Crystal & Symmetry & Theory & Remark & Bulk modulus B [GPa] \\
\hline
ordered InP$_{0.25}$As$_{0.5}$Sb$_{0.25}$ & P-42m & PET-OMAD-S (machine-learned potential) & - & 52 \\
W$_{2}$NbIr & P4$_{2}$/mmc & PBEsol & - & 303 \\
CaAlSi & P4/nmm & PBEsol & - & 56 \\
MnCuFe2Pt2Ni6 & I4mm & PBEsol & - & 212 \\
Hg$_{7}$S$_{6}$Se & R3m & Stillinger-Weber (force field) & - & 66 \\
TiPd2Zn & I4/mmm & PET-OMAD-S (machine-learned potential) & - & 158 \\
Ba$_{2}$SrAl$_{2}$As$_{4}$ & C2/m & PBEsol & - & 42 \\
CaAuGaAl$_{2}$ & I4mm & PBEsol & - & 80 \\
Ti$_{2}$TaAlC$_{2}$ & P6$_{3}$mc & PET-OMat-S (machine-learned potential) & - & 171 \\
Ca$_{2}$SCl$_{2}$ & R-3m & rev-vdW-DF2 & - & 24 \\
Rb$_{2}$Li$_{2}$CaZnSe$_{4}$ & C222 & PBEsol & - & 21 \\
GaAl$_{2}$Sb$_{3}$ & P3m1 & PET-OMAD-S (machine-learned potential) & - & 48 \\
LaSb$_{2}$O$_{4}$Br & P4/mmm & vdW-DF-cx & - & 77 \\
HfPb$_{2}$GeO$_{8}$ & Cmmm & PET-OMAD-S (machine-learned potential) & - & 168 \\
ordered V$_{3}$Mo$_{1.5}$W$_{0.5}$ & Amm2 & PET-OMAD-S (machine-learned potential) & - & 206 \\
Zn$_{2}$PtAg & Pmmm & PBEsol & - & 148 \\
NbCu & P63/mmc & PET-MAD-S 1.6 (machine-learned potential) & doubtful: it relaxed to a cell whose proportions differ from the given one's by over 8% & 144 \\
Ca$_{2}$Mg$_{3}$Au & R-3m & SevenNet-l3i5 (machine-learned potential) & - & 37 \\
Ba$_{2}$N$_{2}$I & C2/c & PET-OMat-S (machine-learned potential) & - & 30 \\
Mo$_{2}$W$_{5}$ & R-3m & PBEsol & - & 310 \\
Cs$_{2}$AgAuTe$_{2}$ & P-6m2 & PBEsol & - & 29 \\
LiCu3TiTe4 & P-43m & PBEsol & - & 44 \\
Y$_{3}$AlO & Pm-3m & SG4 & - & 90 \\
TiV$_{2}$Mo & Fm-3m & PET-OMAD-S (machine-learned potential) & - & 166 \\